When RhCl(CO)2(ads) → RhCl(CO)(ads) + CO(ads) on RhAl(110) (Al/Rh termination, Al precoverage 15.8 nm⁻²) (1.01 nm² cell) is calculated with r²SCAN+rVV10//rev-vdW-DF2 (remark: the same calculation in rev-vdW-DF2 missed its lab check on clean surfaces' barriers; the surface itself rearranges; a bond is so stretched that an adsorbate may be little more than its pieces; an adsorbed state may be short-lived; it may split as it lands; the barrier may be far too high, as the path may not begin at the reactant's lowest pose; the saddle has no imaginary mode on a rigid slab), the activation barrier from the adsorbed reactant is 0.13 eV.